Simulation summary

| Crystal | Symmetry | System | Functional | Result |
|---|---|---|---|---|
| LaZn2Ga4(111) | No. 115 | - | DFT-PBEsol | electron work function 3.99 eV |
| LiScHf4Zr15O39 | No. 1 | - | DFT-r2SCAN | formation energy from the elements -3.66 eV atom⁻¹ |
| La2PtGe | No. 11 | - | DFT-r2SCAN | formation energy from the elements -1.09 eV atom⁻¹ |
| GdZn7Ni11AlO32 | Cm | - | r2SCAN+U | rigidity modulus 51 GPa; E-modulus 140 GPa |
| Zr6CuAu2 | No. 189 | - | DFT-r2SCAN | magnetic moment 0.00 μB per atom |
| TcGa31Sn7Sb16AsTe8 | No. 8 | - | r2SCAN+rVV10 | largest site-resolved magnetic moment 2.87 Bohr magnetons; J_s 0.03 T |
| Ta5CuAu4(001) | No. 65 | - | DFT-PBEsol | surface formation energy 1.92 J/m2 |
| Ti2Fe2NiSi | Cmcm | - | DFT-r2SCAN | V/N 12.7 Å³/atom |
| Ta2Ga5Al | No. 4 | - | DFT-r2SCAN | V/N 15.6 Å³/atom |
| Mg4Sc5In3S16 | P1 | - | DFT-HSE06 | calculated bandgap energy 1.86 eV |
| MnTi3O8 | No. 115 | - | DFT-r2SCAN | crystal density 4.06 g cm⁻³; signed distance to the hull of all other phases (positive above) 32 meV/atom; cohesive energy 6.30 eV atom⁻¹ |
| KSrCaNF2 | No. 156 | - | DFT-HSE06 | calculated bandgap energy 2.54 eV |
| Ca2Mg9Rh4 | No. 139 | - | DFT-r2SCAN | crystal density 4.11 g cm⁻³; signed distance to the hull of all other phases (positive above) 40 meV/atom; cohesive energy 3.10 eV atom⁻¹; total density of states (TDOS) at E_F 0.44 per eV per atom |
| CaRh3Si2(011) | No. 74 | - | DFT-r2SCAN | surface formation energy 1.83 J/m2 |
| MgGa2O4 | No. 91 | hydrogen interstitial defect (H_i) | r2SCAN, against HSE06's band edges | donor depth below E_c 0.46 eV; acceptor transition level relative to the valence band maximum 4.29 eV; min(E_T − E_V, E_C − E_T) for the deepest defect level 0.46 eV; E_f(H_i⁺) at the VBM referenced to H2(g) -1.64 eV |
| TiNi14Si | No. 12 | - | DFT-r2SCAN | largest site-resolved magnetic moment 0.73 Bohr magnetons; J_s 0.42 T; magnitude of the spin polarisation P at the Fermi energy 54 %; magnetic energy difference ΔE = E_other − E_FM (lowest-energy other order) 5 meV per magnetic atom |
| BiNiO3 | R3 | (0001) surface | r2SCAN+U | surface formation energy 0.63 J/m2 |
| Na7Mg8CdOF23 | Pm | - | DFT-r2SCAN | magnetic moment 0.00 μB per atom |
| Rh2(TeO3)3 | P63/m | - | DFT-HSE06 | calculated direct gap E_g^dir 3.00 eV |
| La2ZnP4(100) | No. 4 | - | DFT-r2SCAN | surface formation energy 0.70 J/m2 |
| Cu21Mn3Si3O12(PO4)5 | No. 143 | - | DFT-r2SCAN | formation energy from the elements -1.42 eV atom⁻¹ |
| Mg2Pt13Ag5 | No. 12 | - | DFT-r2SCAN | crystal density 16.57 g cm⁻³; signed distance to the hull of all other phases (positive above) 48 meV/atom; cohesive energy 4.82 eV atom⁻¹; total density of states (TDOS) at E_F 0.69 per eV per atom |
| ThCu2Zn9 | No. 141 | - | DFT-r2SCAN | K_0 112 GPa |
| BaLaAu3(101) | No. 63 | - | DFT-r2SCAN | electron work function 2.76 eV |
| Cu2Ge3Te2I4 | No. 164 | - | DFT-r2SCAN | magnetic moment 0.00 μB per atom |
| Zr3NbN4 | Cmmm | - | DFT-r2SCAN | rigidity modulus 160 GPa; E-modulus 402 GPa |
| Zr7Se8S6 | P-3 | - | r2SCAN+rVV10 | crystal density 4.67 g cm⁻³; signed distance to the hull of all other phases (positive above) 55 meV/atom; cohesive energy 5.50 eV atom⁻¹ |
| Fe3CrN4 | No. 115 | - | DFT-r2SCAN | calculated bandgap energy 0.00 eV |
| Sc5AsS6(2-21) | No. 2 | - | DFT-r2SCAN | surface formation energy 0.56 J/m2 |
| PdSn2 | No. 127 | - | DFT-r2SCAN | crystal density 8.61 g cm⁻³; signed distance to the hull of all other phases (positive above) 0 meV/atom; cohesive energy 3.88 eV atom⁻¹; total density of states (TDOS) at E_F 0.39 per eV per atom |
| BaSe3S4 | No. 143 | - | r2SCAN+rVV10 | calculated bandgap energy 1.47 eV |
| MgMo2O5 | Cmcm | - | r2SCAN+U | crystal density 4.89 g cm⁻³; signed distance to the hull of all other phases (positive above) 95 meV/atom |